At the r2SCAN meta-GGA level, a thin (010)-oriented layer of PtSi (platinum silicide) (roughly 7 Å in thickness, outermost Pt sites occupied by Pd) shows an E_vac − E_F of 4.78 eV.

According to PBE+D3(BJ), W-site Fe (Fe_W) (next to 6 S) in S3 Se1 W2 (space group P3m1) (+1% biaxial strain in the (0001) plane, 1/8 doping) has a lattice parameter a of 3.216 Å, a unit cell dimension c of 12.18 Å, a mean distance between the dopant and its 6 nearest neighbours of 2.350 Å and an atomic volume change ΔΩ/Ω_0 of -0.635 %.

According to DFT (PBEsol), a (0 1 0)-oriented surface of As1 In3 P1 Sb1 (space group Imm2) (film thickness 8.7 Å) has a calculated energy gap of 0.67 eV.

At the vdW-DF-cx level, a (0 1 0)-oriented surface of As1 Ga2 Sb1 (space group Pmc21) (film thickness 21.9 Å) (remark: doubtful: it includes the strain energy of another functional's geometry) shows a surface energy per unit area of 0.57 J/m^2.

At the DFT (PBE) level, As-site Sn (Sn_As) in TaAs (tantalum arsenide) (space group I41md) (1 in every 18 substituted) shows a substitutional energy of 2.25 eV.

According to SevenNet-l3i5 (machine-learned potential), neutral antisite Br on the P sublattice (Br_P) in Br2 P1 Rb1 Ti1 (space group P-6m2) (35-site supercell, all Δμ = 0 relative to the elemental phases) has a defect formation enthalpy ΔH_f of -1.03 eV.

At the DFT (PBEsol) level, a (0 1 0)-oriented surface of Ge2 S1 Te1 (space group Cm) (film thickness 8.0 Å) shows a calculated energy gap of 0.73 eV.

At the PET-MAD-S 1.6 (machine-learned potential) level, Lu substituting for Ag in Heusler LiAg2In (space group Fm-3m) (1 in 16) shows a substitutional energy of -0.03 eV.